DFT results

[r²SCAN+D3(BJ)] orthorhombic Ge₂H₆O₂S (Cmcm): cell volume per atom = 13.9 Å3/atom
[MACE-MPA-0 (machine-learned potential)] Pb2MgZnSe4 (Pmmm): formation energy from the elements = -0.56 eV/atom
[HLE16] monoclinic C₁₂H₁₄N₄O₂ (P2₁/c), under 3 GPa pressure: conduction-band effective mass = 3.32 m_0
[PBEsol] orthorhombic Cu₂SrSiTe₄ (I222) (remark: doubtful: it relaxed to a cell whose proportions differ from the given one's by over 8%): formation energy from the elements = -0.38 eV/atom
[r²SCAN+D3(BJ)] ScSCl (Pmmn): bulk modulus K = 34 GPa
[optB88-vdW] monoclinic NiIrMo (P2₁/m), (001)-plane biaxial strain: -1.5%: calculated E_gap = 0.00 eV
[HSE06] tetragonal Al₅Ru₂Co₂Rh (P4/mmm): minimum optical phonon frequency ω_min at the Γ point (imaginary modes negative) = 86.03 1/cm
[HSE06+D3] rhombohedral ScHI₂ (R3m), shear strain of +4.5% between the [1-100] and [0001] directions: mean NN distance = 2.575 Å, d_min(I–first shell) = 2.962 Å, longest I–X distance (X = first-shell neighbor) = 2.970 Å
[PBEsol] monoclinic Cu₄CaBaO₆ (P2₁/m) (remark: without LO-TO splitting): highest phonon wavenumber at q = 0 (without LO–TO splitting) = 679 1/cm
[HSE06] Bi2Sb4O8BrCl (I4/mmm): calculated E_gap = 1.50 eV
[MS1] monoclinic InAlSc₂S₆ (Cm) (remark: doubtful: it includes the strain energy of another functional's geometry): formation energy from the elements = -1.38 eV/atom
[PBEsol+DMFT] H-phase AlTi₂N: maximum long-time d-shell magnetic moment in the paramagnetic phase = 0.087 Bohr magnetons, largest instantaneous d-electron local moment = 1.553 Bohr magnetons, quasiparticle mass renormalisation = 1.165